formula; case; functional; remark; mean absolute ¹⁷O quadrupolar coupling constant C_Q over all sites [MHz]; ¹⁷O QCC C_Q (mean magnitude over the 4 oxygen atoms coordinated to 3 metal centers) [MHz]; ¹⁷O QCC C_Q (mean magnitude over the 72 oxygen atoms coordinated to 4 metal centers) [MHz]
amorphous In-Zn oxide (In:Zn = 1:5); 78 O atoms, defect-free, quenched sample 4; r²SCAN; "such values missed their lab check; a learned potential made the glass"; 2.47; 3.95; 2.41